Calculated properties

formula	space group	functional	remark	ΔH_mix relative to ZrH₂ (I4/mmm) and HfH₂ (I4/mmm) [meV/atom]
ZrHf₃H₈	I4/mmm	LAK	doubtful: it includes the strain energy of another functional's geometry	-1.731